{"formula": "RuIr3", "sg": "C2/m, no. 12", "case": "Au substituting for Ir (AuIr) (site 3 of 3), 1/24 substitution", "xc": "r2SCAN meta-GGA", "a [Å]": 5.424, "lattice parameter b [Å]": 5.421, "unit cell dimension c [Å]": 8.143, "average of the 12 shortest interatomic distances from the doping site [Å]": 2.756, "volume change per atom [%]": 0.660}
{"formula": "Sc8As4S3", "sg": "C2/m, no. 12", "case": "In substituting for Sc (InSc) (next to 3 As and 2 S), 12.5% In-doped", "xc": "r2SCAN meta-GGA", "a [Å]": 10.65, "lattice parameter b [Å]": 10.61, "unit cell dimension c [Å]": 7.566, "average of the 5 shortest interatomic distances from the doping site [Å]": 2.990, "volume change per atom [%]": 2.512}
{"formula": "CaCo2SiGe", "sg": "I4mm, no. 107", "case": "In substituting for Ge (InGe), 20% In-doped", "xc": "r2SCAN meta-GGA", "a [Å]": 3.927, "unit cell dimension c [Å]": 10.20, "average of the 4 shortest interatomic distances from the doping site [Å]": 2.494, "volume change per atom [%]": 2.591}
{"formula": "KZrTe2", "sg": "R3m, no. 160", "xc": "r2SCAN meta-GGA", "a [Å]": 4.155, "unit cell dimension c [Å]": 25.42}